Calculated properties

Q: What does r2SCAN give for ScSr2O3Cl in P4/nmm (-1.5% uniaxial strain along [110])?
A: The strain energy is 2.000 meV atom⁻¹ and the applied uniaxial stress (σ > 0 for tension) is -2.561 GPa.

Task: estimate the r2SCAN result for rutile SnO2 in P42/mnm (+1.5% biaxial strain in the (100) plane, other dimensions held).
Answer: strain energy 8.162 meV atom⁻¹ and ⟨σ∥⟩ (tension positive) 6.979 GPa